Pt(111)/w-Al₀.₆₇Sc₀.₃₃N(0001)/Pt(111) capacitor in short circuit, 8 cation planes thick, ordered alloy with zigzag chains of the rarer cation, fcc Pt strained to fit the film, abrupt single-domain model, polarized from bottom to top, with one N vacancy in the outermost layer at the bottom interface, one per 55 Å², neutral cell by PBEsol on r²SCAN+rVV10 geometries (remark: not checked against measurements) -> vacancy formation energy (relative to N2 at 0 K, uncorrected) 1.06 eV